Computed values

Q³ α-cristobalite SiO2(101) surface (4.9 SiOH nm⁻²), band of the rock of CH3 bonded to Si (mixed with the antisymmetric Si-C stretch of CH3 bonded to Si; motion of the slab's own bonds; the 3rd highest in wavenumber of 3 such; 2 modes per cell) at the reacting site before the step O-SiMe3* + SiH(NMe2)3 → O-SiH(NMe2)2* + SiMe3(NMe2) (earlier: SiMe3(NMe2) binds at O-H and loses NMe2 as HNMe2), 1.6 nm² cell
functional: DFT (PBEsol)
remark: such values missed their lab check in r2SCAN+rVV10; less sure, as it couples to atoms that were held
harmonic band position averaged over modes with intensities as weights: 641 cm⁻¹